With GGA-PBEsol, we obtain for CaMgFeH6 [F-43m] a volume of 8.1 Å³/atom.